Relaxed structures from a DFT study of the aqueous equilibrium [Ag(C3H4N2)(OH)] + C3H3N2⁻ ⇌ [Ag(C3H3N2)2]⁻ + H2O; ligand, in any protonation state: imidazole

They can include metastable forms and fragments. Learned potentials proposed many of the starting structures.

A dissolved species (1 Ag, 6 C, 6 H and 4 N atoms, charge -1, singlet), relaxed in B3LYP-D4 in a continuum of water:
17
pbc="F F F"
Ag -0.07 0.063 -0.011
C -2.511 -3.39 -0.537
C -1.349 -2.676 -0.765
N -1.464 -1.474 -0.098
C -2.681 -1.519 0.498
N -3.352 -2.651 0.264
H -2.784 -4.381 -0.902
H -0.464 -2.931 -1.347
H -3.062 -0.699 1.109
C 3.019 2.927 0.652
C 2.337 1.774 0.996
N 1.33 1.597 0.07
C 1.449 2.644 -0.782
N 2.45 3.475 -0.476
H 3.874 3.386 1.149
H 2.495 1.077 1.818
H 0.783 2.779 -1.637

A dissolved species (1 Ag, 6 C, 6 H and 4 N atoms, charge -1, singlet), relaxed in B3LYP-D4 in a continuum of water:
17
pbc="F F F"
Ag -0.074 0.023 0.068
C 2.961 -0.855 2.93
C 2.555 -0.363 1.704
N 1.184 -0.501 1.635
C 0.829 -1.066 2.815
N 1.861 -1.3 3.63
H 3.969 -0.912 3.342
H 3.134 0.069 0.889
H -0.208 -1.302 3.06
C -2.297 0.758 -3.495
C -1.219 0.206 -2.828
N -1.343 0.538 -1.495
C -2.481 1.272 -1.421
N -3.093 1.433 -2.597
H -2.539 0.707 -4.557
H -0.388 -0.392 -3.199
H -2.849 1.685 -0.48

A dissolved species with 12 outer waters (1 Ag, 6 C, 30 H, 4 N and 12 O atoms, charge -1, singlet), relaxed in B3LYP-D4 in a continuum of water:
53
pbc="F F F"
Ag -0.383 -0.088 -0.075
C -2.787 -3.461 -1.097
C -1.562 -2.857 -0.891
N -1.797 -1.538 -0.553
C -3.137 -1.399 -0.565
N -3.781 -2.531 -0.884
H -3.012 -4.491 -1.37
H -0.555 -3.261 -0.971
H -3.642 -0.461 -0.331
C 2.811 2.423 1.223
C 2.168 1.204 1.171
N 1.031 1.361 0.403
C 1.031 2.655 0.025
N 2.086 3.339 0.49
H 3.739 2.695 1.725
H 2.433 0.248 1.62
H 0.252 3.093 -0.599
O 2.465 5.996 0.879
H 2.452 6.115 1.84
H 2.287 5.011 0.732
O -2.321 -4.014 2.158
H -3.262 -3.72 2.08
H -1.93 -3.738 1.311
O -4.979 -3.353 1.666
H -5.274 -4.285 1.513
H -4.733 -3.029 0.774
O 4.907 5.865 -0.34
H 4.073 6.025 0.171
H 4.633 5.168 -0.986
O 6.365 4.059 1.138
H 5.889 4.786 0.662
H 7.279 4.368 1.225
O -5.593 -6.005 1.192
H -4.668 -6.328 1.294
H -5.762 -5.99 0.22
O -6.286 -3.083 -1.747
H -6.339 -2.776 -2.664
H -5.364 -2.816 -1.429
O -2.917 -6.675 1.665
H -2.62 -5.748 1.843
H -2.441 -6.938 0.862
O 5.917 2.068 -0.713
H 6.698 1.979 -1.279
H 6.172 2.736 -0.029
O 5.771 8.153 -1.601
H 6.66 8.318 -1.254
H 5.473 7.33 -1.142
O 3.935 3.708 -1.79
H 4.624 3.066 -1.498
H 3.231 3.615 -1.113
O -6.09 -5.792 -1.524
H -6.211 -4.815 -1.657
H -6.936 -6.19 -1.778

A dissolved species with 12 outer waters (1 Ag, 6 C, 32 H, 4 N and 13 O atoms, charge -1, singlet), relaxed in B3LYP-D4 in a continuum of water:
56
pbc="F F F"
Ag -1.966 -0.946 -1.653
C -0.484 -3.28 1.6
C -1.103 -3.168 0.371
N -1.171 -1.825 0.055
C -0.596 -1.184 1.091
N -0.161 -2.017 2.048
H -0.251 -4.173 2.177
H -1.501 -3.937 -0.289
H -0.488 -0.102 1.138
C -4.011 1.179 -4.727
C -3.88 0.756 -3.419
N -2.749 -0.03 -3.344
C -2.245 -0.05 -4.598
N -2.971 0.662 -5.466
H -4.779 1.81 -5.174
H -4.502 0.958 -2.548
H -1.341 -0.597 -4.867
O -1.037 2.373 -0.274
H -1.196 2.26 0.697
H -0.947 1.473 -0.621
O -2.372 0.884 -8.055
H -3.09 0.462 -8.549
H -2.642 0.81 -7.071
O 0.908 1.507 3.557
H 1.432 1.351 2.73
H 0.726 0.605 3.912
O 2.694 -1.649 1.867
H 1.728 -1.769 2.015
H 3.071 -1.653 2.774
O 2.347 -3.563 -0.185
H 2.623 -2.949 0.528
H 1.391 -3.663 -0.035
O 0.531 -1.088 4.471
H 0.23 -1.501 3.592
H -0.15 -1.299 5.126
O -0.115 -0.683 -8.079
H 0.359 -0.497 -8.903
H -0.925 -0.113 -8.12
O 3.444 1.461 4.895
H 3.496 0.479 4.891
H 2.541 1.633 4.551
O -1.486 2.202 2.425
H -0.636 1.952 2.872
H -2.095 1.476 2.626
O 2.474 1.082 1.332
H 3.309 1.484 1.663
H 2.609 0.112 1.443
O -3.151 3.731 -1.435
H -3.108 4.613 -1.038
H -2.402 3.238 -1.02
O 4.717 2.216 2.574
H 5.528 1.697 2.463
H 4.359 1.948 3.458
O 3.228 -1.328 4.608
H 3.563 -2.006 5.214
H 2.242 -1.34 4.705
